| Compound | Space group | Case | Method | Remark | Result |
|---|---|---|---|---|---|
| (11-20) Co4PdNi surface | P-6m2 | 5.1 Å film | PBEsol | - | magnetic moment per atom 1.36 μB per atom |
| BaCaMn2O5 | P4/mmm | - | N12 | not the ground state | density of electronic states g(E) within roughly 0.4 eV on either side of the Fermi level 0.355 states/eV per atom; degree of spin polarisation around EF 1.36 %; largest atomic spin magnetic moment 3.310 μ_B |
| ScOBr | Pmmn | two-dimensional (2D) nanosheet, 1 layer | r²SCAN+D3(BJ) | - | IP 7.61 eV |
| Ti3Al7 | P-1 | Ga substituting for Al (site 3 of 4), 1 in 21 | HSE06 | - | substitutional energy -0.02 eV |
| (001) Mg2CuAs2O8 surface | P-1 | 18.6 Å film | HISS | - | magnetic moment per atom 0.08 μB per atom |
| PdNiGe | P4/nmm | Au-on-Pd substitution (Au_{Pd}), 12.5% Au | HSE06 | - | density of electronic states g(E) within roughly 0.4 eV on either side of the Fermi level 0.228 states/eV per atom |
| NbMo4Pt2Cu | P-4m2 | neutral Nb vacancy, 32-atom cell, from the pure elements | r2SCAN | - | defect formation energy 3.26 eV |
| InGaB2N4 | I-42m | neutral Ga on the B site (Ga_{B}), 72-atom cell, from the pure elements | HSE06 | - | defect formation energy -0.38 eV |
| Sc4BiSe2 | P21/m | - | HSE06 | - | density of electronic states g(E) within roughly 0.4 eV on either side of the Fermi level 0.460 states/eV per atom |
| Ti2TaNbCo12 | P4/mmm | - | MS1 | - | density of electronic states g(E) within roughly 0.4 eV on either side of the Fermi level 0.637 states/eV per atom |
| Ba6GaSb2 | P31m | neutral Sb-site vacancy (V_{Sb}), 27-atom cell, from the pure elements | HSE06 | doubtful: it includes the strain energy of another functional's geometry | defect formation energy 3.71 eV |
| W2ReO9 | Cmmm | - | r2SCAN | - | lattice constant a 7.407 Å; cell length b 12.75 Å; lattice parameter c 3.792 Å |
| (11-20) Sr2PdCuAs2 surface | P-6m2 | 4.2 Å film | r2SCAN | - | surface formation energy 0.96 J/m² |
| TaVIr2Ge2 | Pm | - | PBEsol | - | calculated maximum bandgap in the neighbourhood of the Fermi energy 0.340 eV; calculated energy gap between occupied and unoccupied states 0.340 eV |
| (110) YbPb surface | P4/mmm | 10.0 Å film | HSE06 | - | calculated E_gap 0.00 eV |
| (101) Zr4RuRh surface | P4/mmm | 6.2 Å film | PET-OMAD-S (machine-learned potential) | - | surface formation energy 1.88 J/m² |